Q: What does r2SCAN+rVV10 give for the etch step (*Ge)(*GeF)GeF2 + H2O(g) → (*Ge)GeF2(OH) + *GeHF (H2O breaking the Ge-Ge chain bond; once the site has reacted with 1 F2) on Ge(110) surface with each topmost Ge atom bonded to one F atom (1.36 nm² supercell)?
A: The change in outward dipole moment per cell from the initial surface to the transition state is 0.29 e Å, the Hirshfeld charge of the reacting O in the TS is -0.18 e, the Hirshfeld charge of the reacting H in the TS is 0.04 e and the change in outward dipole moment per cell from the initial surface to the adsorbed products is 0.22 e Å.

Q: What does r2SCAN+rVV10 give for the etch step H2O2(g) → H2O (near the surface, with no covalent bond to it) + O (on the site's own Si and its neighbour Si), with the surface's Si-Si (the named bond) parted (the first reaction of H2O2 near the Si-Si chain bond of (*Si)(*SiH)Si(OH)2; once the site has reacted with 1 H2O) on Si(110) surface with each topmost Si atom bonded to one H atom (1.25 nm² supercell)?
A: The change in outward dipole moment per cell from the initial surface to the transition state is -0.21 e Å, the Hirshfeld charge of the reacting Si in the TS is 0.29 e and the change in outward dipole moment per cell from the initial surface to the adsorbed products is -0.26 e Å.

Q: What does r2SCAN+rVV10 give for the reaction Ge-O-H* + Zr(NMe2)4 → Ge-O-Zr(NMe2)3* + HNMe2 (next cycle's ligand exchange; following O-H* + GeCl4 → O-GeCl3* + HCl and then O-GeCl3* + H2O → O-GeCl2(OH)* + HCl and then O-GeCl2(OH)* + H2O → O-GeCl(OH)2* + HCl and then O-GeCl(OH)2* + H2O → O-Ge(OH)3* + HCl; the grafted Ge is bonded to one O of the surface) on α-cristobalite SiO₂(101) at a hydroxyl coverage of 4.9 nm⁻² (one OH per silanol Si) (1.63 nm² surface cell)?
A: The change in outward dipole moment per cell from the pre-reaction to the post-reaction surface (any gaseous product removed) is 0.17 e Å.